DFT results

Formula; Symmetry; Functional; Result
trigonal ScTiRuO₆; P3̄1c; r²SCAN; "oxygen electric field gradient (V_zz) 5.72 ×10²¹ V/m²; oxygen electric field gradient (EFG) asymmetry parameter 0.43; absolute value of the nuclear quadrupole coupling constant of oxygen 3.54 MHz; highest NQR transition frequency for O 1.03 MHz"
monoclinic Pt₈Cu₂Au; C2/m; r²SCAN; "CIELAB lightness 88; a* (CIELAB colour) 0.00; yellowness (b*) 4; chroma in the CIE L*a*b* colour space 4"
CuMnTeS; R3m; r²SCAN; "average Bader volume of Cu 15.3 Å3; average Bader volume of Mn 14.6 Å3; average Bader volume of Te 34.8 Å3; average Bader volume of S 27.8 Å3"
C10H8Cl2Cu2N2; P21/c; r2SCAN+rVV10; "C44 3.8 GPa; C55 7.7 GPa; C66 2.5 GPa; C15 -0.8 GPa; C25 -6.1 GPa; C35 4.4 GPa"
orthorhombic Sc₃PdGaAl₂Ge₂; Amm2; r²SCAN; E_f -0.82 eV/atom
monoclinic SiBr₂; C2/c; r2SCAN+rVV10; "E above hull 50 meV atom⁻¹; cohesion energy 3.28 eV/atom; crystallographic density D_x 3.10 g/cc"
Sr2NiRhIn4; Amm2; r²SCAN; "unscreened Drude plasma frequency ħω_p 4.10 eV; unscreened plasma energy (minimum over polarisation directions) 3.40 eV; lowest bulk plasmon energy 11.58 eV; quasi-static Q_LSPR (−ε_1/ε_2) at 633 nm 0.21; solar absorptance of an opaque sample 41 %; visible light transmittance of a 10 nm film 35 %"
orthorhombic Nb₃V₅; Cmmm; r²SCAN; "NN V–V separation 2.49 Å; NN Nb–Nb separation 2.73 Å"